First-principles data

When Sr3Zn2In3 in Cmcm is calculated with r²SCAN, the width of hyperbolic range is 0.00 eV and the mean interband ε2 from 800 to 2500 nm is 28. When NdNi2Sb2 in I4/mmm is calculated with r²SCAN, the width of hyperbolic range is 0.00 eV and the mean interband ε2 from 800 to 2500 nm is 27. We ran r²SCAN on Ca2Ag2Al in C2/m and found that its width of hyperbolic range is 0.00 eV and its mean interband ε2 from 800 to 2500 nm is 40. We ran r²SCAN on Pd3Au8 in C2/m and found that its width of hyperbolic range is 0.00 eV and its mean interband ε2 from 800 to 2500 nm is 26.